Computed values

Q: What does r²SCAN give for V<sub>2</sub>Hf<sub>2</sub>S<sub>7</sub>Se in No. 156?
A: The electronic density of states near the Fermi level (within about 0.4 eV) is 0.341 states/eV per atom, the spin polarisation of the electronic states near the Fermi level is 81.32 % and the highest spin magnetic moment among all atomic sites is 1.211 μ_B.

Q: What does r²SCAN give for SnSiGe2 in Pm (-1.5% biaxial strain in the (100) plane)?
A: The electronic density of states near the Fermi level (within about 0.4 eV) is 0.045 states/eV per atom, the total energy per atom referenced to zero strain is 5.685 meV atom⁻¹ and the mean in-plane stress (negative in compression) is -2.346 GPa.

Task: estimate the r2SCAN+D3(BJ) result for ordered HfSe<sub>1.5</sub>Te<sub>0.5</sub> in No. 164 (remark: doubtful).
Answer: electronic density of states near the Fermi level (within about 0.4 eV) 0.115 states/eV per atom

Q: What does r2SCAN+D3(BJ) give for Ga<sub>5</sub>SbSe<sub>2</sub>Te<sub>7</sub> in No. 156?
A: The electronic density of states near the Fermi level (within about 0.4 eV) is 0.323 states/eV per atom.